## Hg3Zn3S5Se (P3m1), B substituting for Zn (site 3 of 3), 1 in 9
DFT (LDA) results
remark: doubtful: the moment doesn't fit the electron count, so bands are partly filled on this k-mesh
cell spin magnetic moment: 0.524 μB
maximum atom-resolved spin moment: 0.046 μB

## In3AlGa2S3Se3, bismuth-for-selenium substitution (Bi_Se) in a sheet, 1 in every 9 substituted
vdW-DF results
calculated largest energy gap near the Fermi level: 0.730 eV
calculated energy separation between the highest filled and lowest empty states: 0.000 eV

## cubic BaSnO3, potassium-for-barium substitution (K_Ba), dopant: K, 25%
revTPSS results
remark: doubtful: the moment doesn't fit the electron count, so bands are partly filled on this k-mesh
cell spin magnetic moment: 0.632 μB
maximum atom-resolved spin moment: 0.046 μB

## W2MoS9 (Cmmm, orthorhombic)
DFT-PBEsol results
N(E) within ~0.4 eV of E_F: 0.572 states/eV per atom

## Li2H2SeO5 (P2_1, monoclinic)
PBE0@PBE results
calculated band gap E_g: 7.10 eV

## α-cristobalite SiO2 (P4_12_12, tetragonal)
DFT-PBE results
a-axis length: 5.074 Å
unit-cell edge length c: 7.074 Å
crystallographic density D_x: 2.191 g/cm³
mean NN distance: 1.636 Å
separation of the closest pair of atoms: 1.636 Å
measured: a = 4.96, c = 6.94 Å (α-cristobalite), density 2.26 g/cm³ (cristobalite, X-ray density, phase in fly ash sintered at 1200 C, X-ray diffraction)

## PbSe, film with its surfaces parallel to the (001) planes, approximately 9 Å thick, with Sr on the outermost Pb sites
revPBE results
calculated lowest direct bandgap: 1.336 eV

## Ta3Nb (Fm-3m, cubic), lithium-for-tantalum substitution (Li_Ta) (next to 4 Nb and 4 Ta), 1 in every 24 substituted
DFT-r2SCAN results
N(E) within ~0.4 eV of E_F: 1.182 states/eV per atom

## zinc-blende CuBr, (1 1 0) face, 10.1 Å thick
GLLB-SC results
calculated band gap E_g: 2.65 eV
measured: bulk CuBr (γ, cubic, F-43m): band gap 3.08 eV (direct, at low temperature)

## In2Ga3As5 (R3m), (11-20) surface, 8.2 Å film
DFT (LDA) results
E_vac − E_CBM: 4.02 eV

## GdTl3 (Pm-3m), (111) surface, 5.5 Å film
WC results
remark: doubtful
N(E) within ~0.2 eV of E_F: 1.145 states/eV per atom
spin polarization near E_F: -31.14 %

## LaYAl2O6 (R32, rhombohedral)
DFT-PBEsol results
calculated largest energy gap near the Fermi level: 4.519 eV
calculated energy separation between the highest filled and lowest empty states: 4.519 eV